Computed values

r2SCAN meta-GGA gives Au2ZnGa in P4/mmm a mean Bader basin volume (Au) of 20.4 Å³, a mean Bader basin volume (Zn) of 11.7 Å³ and a mean Bader basin volume (Ga) of 13.5 Å³.

r2SCAN+rVV10 gives BaSrAsBr in R3m a mean Bader basin volume (Ba) of 29.8 Å³, a mean Bader basin volume (Sr) of 21.3 Å³, a mean Bader basin volume (As) of 46.2 Å³ and a mean Bader basin volume (Br) of 43.7 Å³.

r2SCAN+rVV10 predicts that RbMg(NH)(NH2) in Pnma has a mean Bader basin volume (Rb) of 25.9 Å³, a mean Bader basin volume (Mg) of 5.6 Å³, a mean Bader basin volume (N) of 20.9 Å³ and a mean Bader basin volume (H) of 4.3 Å³.

r2SCAN meta-GGA gives Chevrel-phase BaMo6S8 a mean Bader basin volume (Ba) of 25.9 Å³, a mean Bader basin volume (Mo) of 13.4 Å³ and a mean Bader basin volume (S) of 24.4 Å³.

r2SCAN meta-GGA gives NdYbS3 in Cmcm a mean Bader basin volume (Nd) of 18.8 Å³, a mean Bader basin volume (Yb) of 14.2 Å³ and a mean Bader basin volume (S) of 27.8 Å³.

r2SCAN+U+rVV10 predicts that Cu5FeCl12 in P-1 has a mean Bader basin volume (Cu) of 10.8 Å³, a mean Bader basin volume (Fe) of 10.8 Å³ and a mean Bader basin volume (Cl) of 26.2 Å³.

r2SCAN meta-GGA gives Ni5Pt in P4/mmm a mean Bader basin volume (Ni) of 10.7 Å³ and a mean Bader basin volume (Pt) of 15.5 Å³.

r2SCAN+U+rVV10 gives Mn7Sb10O18Br8 in P-1 a mean Bader basin volume (Mn) of 11.1 Å³, a mean Bader basin volume (Sb) of 21.8 Å³, a mean Bader basin volume (O) of 14.1 Å³ and a mean Bader basin volume (Br) of 34.6 Å³.

r2SCAN meta-GGA predicts that Cu5In in P4/mmm has a mean Bader basin volume (Cu) of 12.3 Å³ and a mean Bader basin volume (In) of 17.5 Å³.

r2SCAN meta-GGA gives BaSr3In in P21/c a mean Bader basin volume (Ba) of 40.9 Å³, a mean Bader basin volume (Sr) of 44.8 Å³ and a mean Bader basin volume (In) of 72.5 Å³.

r2SCAN+rVV10 gives Sn4SbTe2S in P2/m a mean Bader basin volume (Sn) of 24.6 Å³, a mean Bader basin volume (Sb) of 32.2 Å³, a mean Bader basin volume (Te) of 35.8 Å³ and a mean Bader basin volume (S) of 27.3 Å³.

r2SCAN meta-GGA predicts that MoRuZn in I4mm has a mean Bader basin volume (Mo) of 14.5 Å³, a mean Bader basin volume (Ru) of 16.2 Å³ and a mean Bader basin volume (Zn) of 12.1 Å³.

r2SCAN+rVV10 predicts that Sb2Br9 in P-3m1 has a mean Bader basin volume (Sb) of 16.9 Å³ and a mean Bader basin volume (Br) of 38.1 Å³.

r2SCAN+rVV10 predicts that SrThP2S8 in P42/mbc has a mean Bader basin volume (Sr) of 19.1 Å³, a mean Bader basin volume (Th) of 20.3 Å³, a mean Bader basin volume (P) of 10.0 Å³ and a mean Bader basin volume (S) of 29.7 Å³.

r2SCAN meta-GGA gives YSc2SiC in P4/mmm a mean Bader basin volume (Y) of 15.4 Å³, a mean Bader basin volume (Sc) of 12.1 Å³, a mean Bader basin volume (Si) of 37.6 Å³ and a mean Bader basin volume (C) of 17.5 Å³.

r2SCAN meta-GGA gives YPtZn in P-62m a mean Bader basin volume (Y) of 14.9 Å³, a mean Bader basin volume (Pt) of 27.4 Å³ and a mean Bader basin volume (Zn) of 16.2 Å³.

r2SCAN meta-GGA gives InRh5S8 in F-43m a mean Bader basin volume (In) of 18.9 Å³, a mean Bader basin volume (Rh) of 15.4 Å³ and a mean Bader basin volume (S) of 19.7 Å³.

r2SCAN meta-GGA gives SrZnGa2Al in I-4m2 a mean Bader basin volume (Sr) of 18.9 Å³, a mean Bader basin volume (Zn) of 18.6 Å³, a mean Bader basin volume (Ga) of 25.6 Å³ and a mean Bader basin volume (Al) of 13.4 Å³.

r2SCAN+U gives Na4Cu(P3O9)2·4H2O in P-1 a mean Bader basin volume (Na) of 8.7 Å³, a mean Bader basin volume (Cu) of 9.1 Å³, a mean Bader basin volume (H) of 1.8 Å³, a mean Bader basin volume (P) of 2.9 Å³ and a mean Bader basin volume (O) of 16.6 Å³.

r2SCAN+rVV10 gives C6H20N6O8Pt in P-1 a mean Bader basin volume (Pt) of 20.1 Å³, a mean Bader basin volume (C) of 9.3 Å³, a mean Bader basin volume (O) of 16.0 Å³, a mean Bader basin volume (N) of 10.2 Å³ and a mean Bader basin volume (H) of 4.7 Å³.

r2SCAN+rVV10 gives ZrBr in R-3m a mean Bader basin volume (Zr) of 20.8 Å³ and a mean Bader basin volume (Br) of 29.4 Å³.

r2SCAN+rVV10 gives SeF in P1 a mean Bader basin volume (Se) of 26.1 Å³ and a mean Bader basin volume (F) of 15.8 Å³.

r2SCAN+rVV10 predicts that Li2C2N8·2H2O in P-1 has a mean Bader basin volume (Li) of 3.2 Å³, a mean Bader basin volume (C) of 6.1 Å³, a mean Bader basin volume (O) of 19.9 Å³, a mean Bader basin volume (N) of 13.3 Å³ and a mean Bader basin volume (H) of 1.8 Å³.

r2SCAN meta-GGA gives Zr2GaSi in Amm2 a mean Bader basin volume (Zr) of 15.7 Å³, a mean Bader basin volume (Ga) of 20.2 Å³ and a mean Bader basin volume (Si) of 22.1 Å³.

r2SCAN+rVV10 predicts that Mo3Se2S4 in P-6m2 has a mean Bader basin volume (Mo) of 12.8 Å³, a mean Bader basin volume (Se) of 23.0 Å³ and a mean Bader basin volume (S) of 22.7 Å³.

r2SCAN meta-GGA gives KRaBP2O8 in Cc a mean Bader basin volume (K) of 20.5 Å³, a mean Bader basin volume (Ra) of 29.2 Å³, a mean Bader basin volume (B) of 1.1 Å³, a mean Bader basin volume (P) of 2.9 Å³ and a mean Bader basin volume (O) of 16.6 Å³.

r2SCAN+rVV10 predicts that Rb3K3MgI8 in R-3m has a mean Bader basin volume (Rb) of 29.9 Å³, a mean Bader basin volume (K) of 23.1 Å³, a mean Bader basin volume (Mg) of 7.0 Å³ and a mean Bader basin volume (I) of 58.0 Å³.

r2SCAN+rVV10 predicts that FrK3S2 in Pmc21 has a mean Bader basin volume (Fr) of 41.9 Å³, a mean Bader basin volume (K) of 22.7 Å³ and a mean Bader basin volume (S) of 43.2 Å³.

r2SCAN meta-GGA predicts that HfIrAu in I4mm has a mean Bader basin volume (Hf) of 12.1 Å³, a mean Bader basin volume (Ir) of 20.4 Å³ and a mean Bader basin volume (Au) of 19.9 Å³.

r2SCAN+U gives CoPO4 in I-4 a mean Bader basin volume (Co) of 10.0 Å³, a mean Bader basin volume (P) of 2.8 Å³ and a mean Bader basin volume (O) of 18.3 Å³.

r2SCAN meta-GGA predicts that PtAu3Sn6 in P21/c has a mean Bader basin volume (Pt) of 24.4 Å³, a mean Bader basin volume (Au) of 25.1 Å³ and a mean Bader basin volume (Sn) of 23.0 Å³.

r2SCAN meta-GGA gives Ti2AlGe3 in Amm2 a mean Bader basin volume (Ti) of 10.9 Å³, a mean Bader basin volume (Al) of 10.8 Å³ and a mean Bader basin volume (Ge) of 20.8 Å³.